Q: What does HISS give for a (110)-oriented surface of intermetallic Pt3Ni7 (space group Pmm2) (6.3 Å film) (remark: doubtful: it includes the strain energy of another functional's geometry)?
A: The surface energy per unit area is 1.27 J/m².

Task: estimate the BLYP result for the (100) surface of SrCa2Ga2 (space group P4/mbm) (12.3 Å film) (remark: doubtful: it includes the strain energy of another functional's geometry).
Answer: surface energy per unit area 0.60 J/m²

Q: What does hybrid DFT (HSE06) give for intermetallic LaYMg5Cd (space group P4/mmm)?
A: The compression modulus is 42 GPa.

Task: estimate the DFT (PBEsol) result for La1 N2 O3 Sc3 (space group Cm).
Answer: atomic volume 13.9 A^3/atom

Task: estimate the r²SCAN+rVV10 result for a (100)-oriented surface of intermetallic TaCo4Al3 (space group I4/mmm) (6.1 Å film).
Answer: workfunction 4.72 eV

Task: estimate the r²SCAN+rVV10 result for C1 N4 V1 Zr4 (space group I4mm) (remark: doubtful: it includes the strain energy of another functional's geometry).
Answer: E_f -1.67 eV/atom

Task: estimate the EV93 result for a (110)-oriented surface of intermetallic CrIr5 (space group P4/mmm) (7.6 Å film).
Answer: magnetic moment 0.24 μB per atom

Task: estimate the MACE-MPA-0 (machine-learned potential) result for Hf4Zr2C3O2 (space group C2).
Answer: Voigt–Reuss–Hill shear modulus 103.2 GPa, E_VRH 263.8 GPa, frequency of the highest optical mode at Γ in the computed cell 530.4 cm-1, Zr6C3O2–Hf6C3O2 mixing energy (C2/m endmembers as reference) 0.325 meV/atom, νH 0.279 and polycrystalline longitudinal elastic wave velocity vl 5.566 km s⁻¹

Task: estimate the M06-SX result for Ag2TlInS4 (silver thallium indium sulfide) (space group I-4).
Answer: atomic volume 25.2 A^3/atom

Q: What does hybrid DFT (HSE06) give for Li2TiN2 (lithium titanium nitride) (space group P-3m1)?
A: The calculated Eg is 1.93 eV.

Task: estimate the MS-B86bl result for a (001)-oriented surface of Ge1 Se3 Sr1 (space group C2/m) (14.1 Å film) (remark: doubtful: it includes the strain energy of another functional's geometry).
Answer: surface energy per unit area 0.07 J/m²

Task: estimate the DFT (PBEsol) result for a (001)-oriented surface of intermetallic Au6Sn2Bi (space group C2/c) (3.5 Å film) (remark: doubtful).
Answer: workfunction 4.56 eV